Computed values

[r²SCAN + spin-orbit coupling] K2CrO3 (C2/c): Cr orbital moment for magnetization along [0.64 0 1] = -0.027 μ_B
[r2SCAN] orthorhombic intermetallic ScIrIn2 (#63): EFG tensor eigenvalue Vzz for Ir = -13.3 ×10²¹ V/m², asymmetry parameter of the electric field gradient at Ir = 0.82
[r2SCAN] Lu on β-Ga2O3(010): energy per unit interface area = -5.73 J/m²
[r²SCAN with HSE06 band edges] monoclinic lithium orthoniobate (#13), Cl_O, 4g (0.26, 0.14, 0.02), in the defect's most favourable growth limit (remark: further charges may be stable): defect formation enthalpy with the Fermi energy at midgap = 0.61 eV
[r2SCAN] monoclinic intermetallic Mg8Pd2Au (#12): EFG tensor eigenvalue Vzz for Au = -7.87 ×10²¹ V/m², asymmetry parameter of the electric field gradient at Au = 0.65
[r2SCAN] orthorhombic intermetallic CrNiIr2 (#47), 193Ir Mössbauer spectroscopy: Ir Mössbauer ΔEQ = 1.25 mm/s, EFG tensor eigenvalue Vzz for Ir = 8.11 ×10²¹ V/m², asymmetry parameter of the electric field gradient at Ir = 0.01
[r2SCAN] Gd0.125Y0.875VO4 (#141), statistically disordered mixed crystal: net spin magnetic moment per atom = 0.00 μ_B/atom
[r2SCAN] cubic Mn4N12P6S (#217), T = 600 K: wavenumber below which vibrational modes carry 50% of the heat current = 62 cm-1, wavenumber below which vibrational modes carry 90% of the heat current = 213 cm-1
[r2SCAN] orthorhombic intermetallic Ti3MoIr2 (#65): magnitude of CQ(Ir) = 362 MHz, frequency of the uppermost Ir NQR line = 181 MHz
[r2SCAN] tetragonal intermetallic IrCuZn2 (#123): EFG tensor eigenvalue Vzz for Ir = 8.85 ×10²¹ V/m², asymmetry parameter of the electric field gradient at Ir = 0.00, magnitude of CQ(Ir) = 175 MHz, frequency of the uppermost Ir NQR line = 87.3 MHz
[HSE06] a-TeO2, C_i, avg. over sites (remark: this method missed its lab check; a learned potential made the glass; only 1 of 6 sites gave a value): ε_vert(-1→-2) − E_VBM = 3.16 eV, -1 → -2 charge transition level below the conduction band bottom, atoms fixed in the relaxed structure of charge state -1 = 0.71 eV, ε_vert(-2→-1) − E_VBM = 1.43 eV, -2 → -1 charge transition level below the conduction band bottom, atoms fixed in the relaxed structure of charge state -2 = 2.45 eV
[HSE06 + spin-orbit coupling] orthorhombic Cd3Se4TeZn2 (#44): number density of carriers of each sign without doping at 600 K = 1.2e+14 per cm³
[r2SCAN] tetragonal Pd9AuSb2 (palladium gold antimonide) (#123), 197Au Mössbauer spectroscopy: Au Mössbauer ΔEQ = 0.19 mm/s, EFG tensor eigenvalue Vzz for Au = 1.82 ×10²¹ V/m², asymmetry parameter of the electric field gradient at Au = 0.00
[r2SCAN] Si with an a-Ba0.8Nb0.2O1.3 overlayer (remark: a learned potential made the glass; this method failed its lab check): insulator density = 4.786 g/cm³, high-frequency dielectric constant of the insulator = 3.315
[r2SCAN] cubic intermetallic Ba12SrAu6 (#204): asymmetry parameter of the electric field gradient at Au = 0.14, magnitude of CQ(Au) = 276 MHz, frequency of the uppermost Au NQR line = 138 MHz
[r²SCAN+U] tetragonal CoRhTaO6 (cobalt rhodium tantalum oxide) (#102): ωp = 0.25 eV, rms band velocity at the Fermi level = 0.86 ×10⁵ m/s, ρ0λ product = 753 ×10⁻¹⁶ Ω m², lowest free-carrier plasma energy = 0.19 eV, plasma frequency along the direction where it is highest = 0.27 eV, ρλ product along the best axis = 659 ×10⁻¹⁶ Ω m²
[r2SCAN] Ca3Ni3Si2 (Pnma), neutral Si vacancy, site 4c at 0.12 0.25 0.89, Si-rich: defect formation energy (no ionic relaxation) = 2.91 eV
[r²SCAN+rVV10 and r²SCAN] YAgTeSe (P21): electron polaron effective mass = 0.66 mₑ
[r²SCAN+U+rVV10] triclinic CNiO5 (#1): incompressibility = 37 GPa
[HSE06] SiB3 (Imma), P on Si's site, site 8i at 0.23 0.25 0.56: (+1/0) CTL above the VBM = 1.53 eV, (+1/0) CTL below the CBM = 0.65 eV
[DD-RSH-CAM] monoclinic indium niobate (#12), V_O, Wyckoff position 4i (0.13, 0, 0.99): (-1/-2) CTL above the VBM = 5.37 eV, (-1/-2) CTL below the CBM = 1.13 eV
[r²SCAN + spin-orbit coupling] rhombohedral Mg2MnSnO6 (magnesium manganese tin oxide) (#146): magnetic anisotropy energy density = -0.011 MJ/m³, E_MAE = -0.0070 meV per magnetic atom
[r2SCAN] La3AuGe (P-1), 197Au Mössbauer spectrum: Au Mössbauer ΔEQ = 1.89 mm/s, EFG tensor eigenvalue Vzz for Au = 15.9 ×10²¹ V/m², asymmetry parameter of the electric field gradient at Au = 0.88
[r²SCAN+rVV10 with HSE06 band edges] 2H-tungsten disulfide, P_W, at the defect's most favorable μ limit (remark: further charges may be stable): defect formation enthalpy with the Fermi energy at midgap = 2.83 eV